r2SCAN+rVV10 predicts that interstitial F in GeAsSe (space group Pnna) has a distance from the F atom to its nearest neighbour, As (charge +1) of 1.76 Å and a distance from the F atom to its nearest neighbour, Ge (charge -1) of 1.91 Å.